At the LAK ΔSCF on r2SCAN geometries level, an O atom (neighbours Ga at 1.84 Å (which has 4 O), Ga at 1.85 Å (4 O), Ga at 2.11 Å (6 O); 3.77 Å from the defect) at an O vacancy (charge +2; the missing O was bonded to 3 Ga; nearest metals Ga at 1.6 Å, Ga at 2.5 Å, Ga at 2.7 Å, Ga at 3.2 Å and Ga at 3.3 Å) in glassy Ga$_2$O$_3$ (remark: not checked against measurements; a learned potential made the glass; without the cell's charged background, about 0.2 eV higher per unit of positive charge) shows an O 1s binding energy relative to the average for oxygen in the defect-free film of 0.08 eV.